## bare W(110) surface, surface W atom (bonded to 10 W, and to 2 C and Ru of the adsorbate; 0.1 Å above the adsorbate-free surface's top heavy atom) beside intact adsorbed RuCp2, coverage 0.88 × 10¹⁴ cm⁻²
RPBE ΔSCF on r²SCAN+rVV10 geometries results
remark: its lab check passed, but had no case like this; partly dissociated, with a bond stretched by over 18%
W 4f7/2 BE (vs. E<sub>F</sub>, one-point calibration to experiment): 31.34 eV
W 4f7/2 binding energy shift relative to the substrate peak: -0.05 eV